Simulation summary

formula	symmetry	functional	remark	V/N [Å³ per atom]
Sc6Se2TeS3	C2	r²SCAN	-	20.0
WRu3CoSi5	P4mm	r2SCAN+rVV10	-	12.2
CaHg2	P6/mmm	PET-OMat-S (machine-learned potential)	-	26.5
Co6PdNi	P3m1	r²SCAN	-	11.3
BaOsF6	R-3	PBEsol	-	14.4
Ra2PdO3	Immm	PET-MAD-S 1.6 (machine-learned potential)	-	18.6
rocksalt barium polonide	-	PBEsol+D3	-	43.0
Nb2Ru4LiIn	P4/mmm	PBEsol	-	14.8
Co2CuSn4	R-3m	r²SCAN	-	18.4
Nb8NiPt3	C2/m	HSE06	-	16.4
KTcO3	P21/m	PBEsol	-	20.9
LaAlSe2	Pmc21	r²SCAN	-	25.0
ordered LaTe0.25Se0.5S1.25	P1	PBEsol	-	24.1
ordered Ta0.5Nb0.5B	P4/mmm	r²SCAN	-	12.1
Zr4Pd4In2BiSb	I-4	PET-OMAD-S (machine-learned potential)	-	21.2
Y2VIr2Rh	C2/m	optPBE-vdW	-	18.1
BaMgIn3	I-4m2	PBEsol	-	28.3
ordered MgGeSb0.5As1.5	C2	PBEsol	-	26.1
MgCu2SiTe2S2	Pmn21	r²SCAN	-	22.8
Ta4Mn5NbNi2	C2/m	PET-OMat-S (machine-learned potential)	-	13.7
ordered Cs0.5Rb0.5LiMoO4	P3	PBEsol	-	18.5
TiV3	Cmcm	MEAM (force field)	doubtful: it relaxed to a cell whose proportions differ from the given one's by over 8%	14.9
SnBiSe3	P21/m	r²SCAN	-	29.4
Na2LiRhH6	Fm-3m	mBEEF	-	9.4
Y3PS2	P-3m1	r²SCAN	-	21.7
ordered Mo0.5W0.5Si3C4	Amm2	GAM	doubtful: the cells may be in different spin or electronic states, so their differences needn't come from the stated change	11.1
ordered Tl2Cd0.5Hg0.5Se2	P2/m	r²SCAN	-	31.1
CuGaSTe	Cc	MACE-MPA-0 (machine-learned potential)	-	23.5
YNbSe4	I41/a	LDA	-	24.9
ZnSnO3	Pnc2	HSE06	-	11.0
ordered AlGaSe0.25S0.25Te2.5	P1	r²SCAN	-	30.8
TiSn2S4Te2	Cm	HSE06+D3(BJ)	-	24.5